Computed values

crystal & symmetry & system & theory & remark & calculated band gap [eV] & lab value \\
\hline
Sr3Zn2Sn4 & C2/m & - & DFT-HSE06 & - & 0.00 & - \\
calcium metaniobate & C2/m, No. 12 & - & DFT-HSE06 & doubtful: the cells may differ in a second way, such as a distortion that only some of them made, so their differences needn't come from the stated change & 5.36 & - \\
V$_2$WRh & P4/mmm, No. 123 & (110) surface, 4.3 Å film & HISS+SOC & - & 0.00 & - \\
Sb$_4$Se$_3$Te$_3$ & Cm, No. 8 & 2D form, 1 layer & HSE06@PBE & - & 0.96 & bulk Sb2Se1.5Te1.5 (alloy): optical gap = 0.09 eV (optical properties) \\